At the r²SCAN level, α-manganese monoselenide (remark: not the ground state) shows a magnetic moment of 2.5 μB/atom.

According to r²SCAN, Al3Ni2CoPtRu in R3m (SL with (m, n) = (2, 2)) has a magnetic moment of 0.3 μB/atom.

At the PBEsol level, CuCo5 in P-6m2 shows a magnetic moment of 1.3 μB/atom.

At the PBEsol level, CrNbB3 in Amm2 (SL with (m, n) = (1, 1)) shows a magnetic moment of 0.1 μB/atom.

At the HSE06 level, GaAlCu2Co2Ru2 in P4mm (SL with (m, n) = (2, 2)) (remark: doubtful: the cell isn't fully relaxed) shows a magnetic moment of 0.6 μB/atom.

At the PBEsol level, AgNiCo4 in Amm2 shows a magnetic moment of 1.2 μB/atom.

According to LDA+U, Am2O2BrCl in P4mm (SL with (m, n) = (1, 1)) has a magnetic moment of 2.0 μB/atom.

According to r²SCAN, TiCr2Te2Se2 in Cm (SL with (m, n) = (1, 1)) has a magnetic moment of 1.1 μB/atom.

According to MVS, FeAlAgCuS4 in P2 (SL with (m, n) = (2, 2)) (remark: not the ground state) has a magnetic moment of 0.6 μB/atom.

At the PBEsol+SOC level, U2AsPS2 in P4/nmm (SL with (m, n) = (2, 2)) (remark: doubtful) shows a magnetic moment of 0.5 μB/atom.

According to PBEsol+SOC, TaCo2Al in Fm-3m has a magnetic moment of 0.5 μB/atom. In the lab, it shows a saturation moment per atom of 0.375 μB (L2_1).

According to HSE06, CrTi2HfC2N2 in Cm (2 + 2 superlattice) has a magnetic moment of 0.3 μB/atom.